Calculated properties

| Formula | Symmetry | Case | Method | Remark | Result |
|---|---|---|---|---|---|
| α-cristobalite SiO2(101) surface with 4.9 single silanol groups per nm² | - | C atom (in C12H31AlN3; bonded to 3 H and C; 1.6 Å above the adsorbate-free surface's top heavy atom; one of 3 alike) of reacted Al(NEt2)3 (turned into C12H31AlN3 (with H from the slab, on O)), areal coverage of 0.61 per square nanometer | PBEsol ΔSCF on r2SCAN+rVV10 geometries | its lab check passed, but had no case like this; other products may be lower | C 1s core-electron binding energy (CEBE) from the adsorbate-free substrate's vacuum level on a scale anchored to one measured line 290.02 eV |
| gaseous IrFCl2⁺ | - | doublet, cation of: dichlorofluoroiridium | ωB97X-D3(BJ) | a ground state's spin is unsure | zero-point energy 0.132 eV |
| fcc Rh(100) with 7.8 × 10¹⁴ F atoms/cm², randomly deposited and annealed | - | mean over 2 configurations, 116 Å² surface unit cell | PBEsol + Boltzmann transport | the same calculation in r2SCAN missed its lab check | 1 − p, with p the Fuchs specularity parameter (0 for specular reflection) 0.848; thickness-normalized surface resistivity contribution, Δρ·t per surface, thick film 5.68 μΩ cm nm |
| Ru (ruthenium metal) | P6_3/mmc, No. 194 | Ga substituting for Ru at the basal ⟨a⟩ edge dislocation, Burgers vector b = 1/3⟨11-20⟩, dislocation line ∥ ⟨1-100⟩, glide plane (0001), defect spacing along the line 9.3 Å | DFT-PBEsol | - | nearest-neighbor distance of Ga at the dislocation core 2.49 Å; Löwdin Q(Ga), core site -0.73 e; distance of the lowest-energy site from the dislocation core centre 1.8 Å; excess Voronoi volume of the lowest-energy site, evaluated in the undecorated dislocation core 8.9 % |
| atomic Br adsorbed on Mo/Si-terminated tetragonal MoSi2(110) | - | - | r2SCAN+rVV10//rev-vdW-DF2 | the same calculation in rev-vdW-DF2 missed its lab check on binding energies | ΔG of adsorption at 200 °C and a pressure of 10 Pa, harmonic adsorbate model -2.38 eV; ΔG of adsorption at 300 °C and a pressure of 10 Pa, harmonic adsorbate model -2.18 eV; ΔG of adsorption at 400 °C and a pressure of 10 Pa, harmonic adsorbate model -1.98 eV |
| aqueous cleavage of the Zn-O bond of Zn(OH)(H2O)2-OGa(OH)2(H2O) (a cluster model of an oxide of In, Ga, Zn or Sn, such as IGZO or ITO) by acid hydrolysis with H3O⁺ | - | 3 extra explicit H2O, [etchant] = 1 M, hydrolysis pathway | LC-ωPBE-D3(BJ)/SMD//B3LYP-D4 | this method missed its lab check; includes the metal's uptake of water; the metal may hold too few waters; forms with a further bridge, which can be much lower, were left out | G(reactant complex) − G(separated reactants) at 25 °C -46.0 kJ/mol; Gibbs free energy of activation for Zn–O bond cleavage at 25 °C relative to the separated reactants -30.7 kJ/mol; free energy of the product complex with respect to the isolated reactants at 25 °C -29.6 kJ/mol |
| gas-phase dissociative ionization e⁻ + TiCp2Me2 → TiCp2Me⁺ + CH3 + 2 e⁻ | - | - | r2SCAN-D4//ωB97X-D3(BJ) | not checked against measurements | thermochemical threshold at 0 K 7.85 eV |
| RuSi (ruthenium monosilicide) | Pm-3m, No. 221 | substrate-free layer, 1.09 nm thick, parallel to the (111) plane, 13 atomic layers, Si-terminated on both sides, T = 300 K, transport along [1-21] | RPBE on rescaled r2SCAN geometries | not checked against measurements | ballistic conductance normalised to width 7.40 G₀/nm; area-normalized ballistic conductance 0.518 ×10¹⁵ S/m²; ballistic conductance per unit area relative to bulk 1.17; conductivity relative to bulk at the same constant relaxation time 0.843 |
| Ta_6/Si(100)-p(2×2), clean, asymmetric dimers | - | - | r2SCAN+rVV10 | this method missed its lab check; reactions weren't searched for, so a lower one may exist | energy of a surface-bond-breaking form relative to the ground-state intact form -0.39 eV |
| BN (boron nitride) | F-43m, No. 216 | shear displacement of 1/2[1-10] across the (111) slip plane, shuffle-set slip, 10×10²⁰ valence-band holes per cubic centimeter | PBEsol on r2SCAN geometries | not checked against measurements | unstable SFE with both in-plane and out-of-plane relaxation 6402 mJ/m² |
| amorphous InGaZnO4 (a-InGaZnO4) | - | Ga atom (neighbours O at 1.81, 1.82, 1.86 and 1.90 Å; nearest metal Zn at 3.09 Å; 2.46 Å from the defect) at interstitial H (charge +1; as a hydroxyl; nearest metals Ga at 2.5 Å, Ga at 2.6 Å, In at 2.6 Å, Ga at 2.9 Å and Zn at 3.1 Å) | HSE06 on r2SCAN geometries | such values missed their lab check; a learned potential made the glass | ⁷¹Ga NMR quadrupolar coupling parameter C_Q -18.6 MHz; quadrupolar asymmetry 0.32 |
| the Σ67 (337)[1-10] symmetric tilt grain boundary in diamond-cubic Ge | - | - | DFT (r2SCAN) | a lower structure may exist; may depend on the cell's size | smallest Ge-Ge interatomic spacing 2.40 Å |